Simulation summary

At the rev-vdW-DF2 level, the transition state for H diffusion into the stepped Rh(211) surface (15.5 H nm⁻² adsorbed layer with 11 atoms per cell, most weakly bound atom, between its lowest-energy site at depth 0 to 2.15 Å and that at depth 2.15 to 4.3 Å, other atoms of the layer left on the surface) shows a H height above the topmost atoms of the clean surface of -2.71 Å, a nearest-neighbor H–Rh distance of 1.68 Å, a d(H–H) to the nearest other atom of the adlayer of 3.53 Å and a Bader effective charge of H of -0.10 e.
At the rev-vdW-DF2 level, Zr in place of one Ru atom 0.8 Å below the stepped Ru(10-15) surface shows a Zr height above the topmost atoms of the clean surface of -0.34 Å, an off-center displacement of Zr of 0.44 Å, a nearest-neighbor Zr–Ru distance of 2.70 Å, a Bader effective charge of Zr of 1.38 e and a max. host atom displacement of 0.07 Å.
At the LAK on r²SCAN geometries level, C-doped AlP (F-43m, 3.8×10²⁰ cm⁻³, 1.56% of Al sites substituted) (periodic dopants in the neutral charge state, lattice vectors of the r2SCAN-relaxed undoped host, spin-orbit effects omitted) (remark: not checked against measurements) shows a M_tot per dopant of 0.95 Bohr magnetons, a magnetisation projected onto the C atom of 0.13 Bohr magnetons and a magnetic moment on the ligands of C of 0.17 Bohr magnetons.
According to DD-r²SCAN, Fe replacing Mg (Fe_Mg) in periclase (MgO) (total magnetic moment 4 μB for q = 0 and 3 μB for q = -1) (remark: such values missed their lab check) has an E_opt (vertical), electron photoionization to the conduction band from charge -1 of 2.47 eV and a vertical PL energy, valence band hole captured by the defect at q = -1 of 6.15 eV.
At the r²SCAN+rVV10 level, RuCp2 adsorbed on GaAs(110), with one OH on each top Ga and one H on each top As (associative (non-dissociative) adsorption at 0.74 nm⁻²) (remark: the surface is metastable, as it has a lower form) shows a Bader net charge on the adsorbed molecule or its fragments of 0.03 e and an adsorbate-induced shift of the vacuum level of -0.26 eV.
At the hybrid DFT (HSE06) level, Rh replacing Si (Rh_Si) in beta-Si3N4 (charge -1, spin 1, about C1 symmetry, nucleus: Si with 4 N at 1.68 to 1.77 Å, 2.85 Å from the atom with the most spin) shows a spin density integrated over the atom's Voronoi cell of 0.005 electrons, a Ns↑ − Ns↓ in the atom's PAW sphere of -0.001 electrons and an atomic d spin population ρd (PAW sphere) of 0.003 electrons.
According to r²SCAN+rVV10//rev-vdW-DF2, PH* dissociation to H* and P* on the Si-terminated Mo5Si3(110) surface (remark: not checked against measurements) has an energy of reaction with all species adsorbed separately of -0.67 eV.
At the DFT (r2SCAN) level, a free-standing 0.4 nm thick (11-20) film of Ni2Al3 in P-3m1 (2 atomic layers) shows a density of states at the Fermi level of 0.706 states/(eV atom).